Computed values

Q: What does r2SCAN-D4//ωB97X-D3(BJ) give for the product complex of the gas-phase reaction Hf(N(CH3)2)4 + cyclo[NHSiH2NHSiH2] → Hf(cyclo[NSiH2NHSiH2])(N(CH3)2)3 + HN(CH3)2 (singlet; second reactant: a molecular model of a silazane ring of two Si; surface modeled: silicon nitride) (remark: not checked against measurements; a structure keeps a stray imaginary mode)?
A: The enthalpy relative to the separated reactants at 298 K is -93.1 kJ mol⁻¹.

Q: What does PBE0-D3(BJ)//ωB97X-D3(BJ) give for the reactant adduct in the vapor-phase ligand-exchange step IrF6 + AlH3 → IrHF5 + AlH2F (spin-3/2 state) (remark: not checked against measurements; a structure keeps a stray imaginary mode; strong spin-orbit coupling is left out)?
A: The enthalpy relative to the separated reactants at 298 K is -208.2 kJ mol⁻¹.

Q: What does ωB97M-V//ωB97X-D3(BJ) give for an intermediate on the gas-phase potential energy surface for PtCl2(CO)2 + SiH2Cl2 → Pt(SiHCl2)Cl(CO)2 + HCl (singlet, with only the breaking Pt–Cl and forming Pt–Si bonds present among the reacting bonds) (remark: not checked against measurements)?
A: The enthalpy relative to the separated reactants at 298 K is 19.0 kJ mol⁻¹.

Task: estimate the ωB97M-V//ωB97X-D3(BJ) result for the product adduct in the gas-phase ligand-exchange reaction of MoF5 with Zn(C2H5)2 to give Mo(C2H5)F4 and Zn(C2H5)F (doublet state) (remark: not checked against measurements).
Answer: enthalpy relative to the separated reactants at 298 K -160.3 kJ mol⁻¹